crystal	system	method	remark	cluster binding energy per atom vs. separated adatoms on the surface (positive = bound) [eV]	adatom detachment energy (one atom, final state an isolated adatom) [eV]	energy per atom above the bulk-metal reference [eV]	E$_{b}$ = (E$_{slab}$ + n E$_{atom}$ − E$_{cluster}$/slab)/n [eV]
supported Mo_2 cluster on bare TiN(100)	lowest form found, unreacted with the surface	RPBE	the same calculation in r2SCAN+rVV10 missed its lab check	1.28	2.56	2.68	2.97